With HSE06, we obtain for substitutional chlorine on the carbon site complexed with the nitrogen interstitial in 4H-SiC (4H polytype, charge -1, spin 1/2, on the hexagonal site of C, about Cs symmetry, nucleus: C with 4 Si at 1.83 to 1.90 Å, 1.9 Å from the atom with the most spin, mean of 3 alike) a ¹³C hyperfine tensor eigenvalue with the smallest absolute value of 49.4 MHz, a principal ¹³C hyperfine coupling constant of intermediate magnitude of 49.6 MHz, a principal ¹³C hyperfine coupling constant of largest magnitude of 63.4 MHz and a core spin-polarisation contribution to the ¹³C Fermi contact term of -3.68 MHz.